Simulation summary

| Formula | Case | Method | Remark | O K-edge XAS onset shift vs. the same atom in the defect-free structure [eV] | E$_{centroid}$(with defect) − E$_{centroid}$(without defect) for the same atom's O K-edge absorption [eV] |
|---|---|---|---|---|---|
| amorphous In-Ga-Zn oxide (In:Ga:Zn = 2:3:1) | O atom (of a hydroxyl; neighbours Ga at 1.90 Å (which has 5 O), In at 2.09 Å (6 O); H at 0.983 Å; 0.98 Å from the defect) at interstitial H (charge +1; as a hydroxyl; nearest metals Ga at 2.5 Å, Ga at 2.6 Å, Ga at 2.6 Å, Zn at 2.7 Å and In at 2.8 Å) | LAK with a full core hole on r²SCAN geometries | such values missed their lab check; a learned potential made the glass | 2.41 | 1.38 |